TiIn₂C [I4/mmm]; r2SCAN meta-GGA; volume 18.7 Å³ per atom
NiHf₂O₆ [P2₁2₁2]; r²SCAN+U; volume 11.2 Å³ per atom
1T-SiTe₂; r²SCAN+D4; net moment 0.00 μB per atom
NbFe₄Al₇ [P4/mmm]; r2SCAN meta-GGA; volume 13.7 Å³ per atom
NiAlSb [F-43m]; r2SCAN meta-GGA; bulk modulus 114 GPa
BiMo₂O₇ [Pnma]; r²SCAN+rVV10; volume 13.5 Å³ per atom
KAuO₂ [Cmce]; r2SCAN meta-GGA; density 6.75 g/cm³; energy above competing phases -122 meV/atom; cohesive energy 3.41 eV/atom [measured: KAuO2 (Pmmm): density = 7.06 g/cm³ (X-ray powder diffraction)]
Li₄Y₃InF₁₆ [P4̄]; r2SCAN meta-GGA; bulk modulus 90 GPa